Computed values

Calculations on Sr4Ti3O10 in the Ruddlesden-Popper structure with lanthanum on strontium sites and scandium on titanium sites (2 La and 2 Sc in 2 formula units) (most stable ordering found, fully relaxed to zero stress, space group P1, a ≤ b in the undistorted Ruddlesden-Popper cell) with PBEsol on r2SCAN+rVV10 geometries (remark: not checked against measurements; the Ruddlesden-Popper cell can't hold tilts that may lower it) yield an average a-axis dynamical effective charge of oxygen of -2.88 e, a ⟨Z*_bb⟩ of O of -2.89 e and a mean cc component of the Born effective charge tensor of O of -2.79 e.